Simulation summary

crystal, symmetry, system, functional, electron work function [eV]
Y-Ru-Cu-Zn compound Y4RuCu2Zn, "R-3m, #166", "(11-20) face, 9.7 Å thick layer", DFT (PBEsol), 3.2